Computed values

LDA gives the (110) surface of MgAgCl3 (space group P21/m) (13.1 Å film) an E_vac − E_VBM of 6.95 eV.
r2SCAN+rVV10 predicts that FeNb2S6 (space group C2/m) has an average interlayer distance d of 5.957 angstrom.
PBEsol predicts that AgInSn (space group F-43m) has a ΔH_f of -0.03 eV atom⁻¹.
PBEsol predicts that a (010) slab of MgRh2Zn3 (space group P21/m) (film thickness 4.0 Å) (remark: doubtful) has a DOS within ~0.2 eV of E_F of 0.478 states/eV per atom.
PBEsol gives CoNiAl3 (space group P3m1) a DOS within ~0.4 eV of E_F of 0.547 states/eV per atom and an energy relative to the composition-weighted average of Co2Al3 and Ni2Al3 in their P-3m1 forms of -3.855 meV per atom.
r2SCAN predicts that Ga3AlAs4 (space group Amm2) has a cell volume per atom of 22.8 Å^3/atom.
PBEsol predicts that a (100)-oriented film of LaAg2Zn2 (film thickness ~8 Å, plane indexed on the ordered lattice, Hg replacing the outermost Ag atoms) (remark: doubtful) has a DOS within ~0.2 eV of E_F of 0.678 states/eV per atom.
HSE06 gives a (0001) slab of Pd3Cu (space group P63/mmc) (film thickness 11.1 Å) a theoretical VBM–CBM gap of 0.00 eV.
vdW-DF2 gives PdNi5 (space group P-3m1) (remark: doubtful: it includes the strain energy of another functional's geometry) a ΔH_f of 0.14 eV atom⁻¹.
PBEsol gives a (100) slab of Ga2AlNP2 (space group I-4m2) (film thickness 7.3 Å) a theoretical lowest direct bandgap of 0.617 eV.
r2SCAN gives a (010) slab of Fr4RbBr5 (space group Immm) (film thickness 10.9 Å) a specific surface energy of 0.09 J/m².
PBEsol predicts that the (110) surface of VPdAu (space group I4mm) (5.8 Å film) has a theoretical VBM–CBM gap of 0.00 eV.
r2SCAN gives the (101) surface of FeCo5 (space group P4/mmm) (14.3 Å film) a net magnetic moment μ of 1.98 μB/atom.
HSE06 gives neutral Mo_Pt in MoCr4Pt (space group F-43m) (24-atom supercell, referenced to the pure elements) (remark: doubtful: it includes the strain energy of another functional's geometry) a defect formation enthalpy ΔH_f of 0.61 eV.
PBEsol predicts that neutral V_Al (site 3 of 3) in CoAg3Al3 (space group R3m) (28 atoms/cell) (remark: doubtful: the cells may differ in a second way, such as a distortion that only some of them made, so their differences needn't come from the stated change) has a total spin moment per cell of 3.637 Bohr magnetons and a maximum site-projected spin moment of 0.974 Bohr magnetons.
PET-OMat-S (machine-learned potential) gives MgSc2In (space group Pmmm) a Hill-averaged shear modulus G_H of 26.35 GPa, a Hill Young's modulus E_H of 68.46 GPa, an isotropic Poisson ratio (VRH) of 0.299, a longitudinal acoustic velocity (polycrystalline average) of 4.699 km/s, a speed of sound (shear waves, polycrystal) of 2.516 km/s and a Debye temperature (elastic) of 294.9 K.
r2SCAN predicts that a (010) slab of BaWN3 (space group C2/m) (film thickness 5.8 Å) has an E_vac − E_VBM of 2.66 eV.
mBEEF predicts that LiSr4Nb3O12 (space group Im-3m) (remark: doubtful) has a hole conductivity effective mass (directional harmonic mean) of 1.368 m_e.
PBEsol gives a (101) slab of TaRu3Ge2 (space group P4/mmm) (film thickness 11.4 Å) a DOS within ~0.2 eV of E_F of 0.547 states/eV per atom.
rev-vdW-DF2 gives Ge2ZnO2Br2 (space group P-1) (remark: doubtful) a hole conductivity effective mass (directional harmonic mean) of 1.214 m_e.
PBEsol+D3 predicts that MgHg2Zn3Te6 (space group P3m1) has a theoretical largest spacing between adjacent energy levels near the Fermi level of 0.447 eV and a theoretical E_LUMO − E_HOMO of 0.447 eV.
r2SCAN gives a (10-10) slab of Au3CuIn2Sn6 (space group P-3m1) (film thickness 3.8 Å) a mean distance to the closest neighbouring atom of 2.756 angstrom, a distance between the top and bottom atomic planes of the slab of 2.547 angstrom and a smallest interatomic separation of 2.694 angstrom.
SG4 predicts that A15 Mo3Al has a DOS within ~0.4 eV of E_F of 0.447 states/eV per atom.
PBEsol gives Li_Ni in CrB-type nickel monoboride (on 1 of 12 sublattice sites) a DOS within ~0.4 eV of E_F of 0.321 states/eV per atom.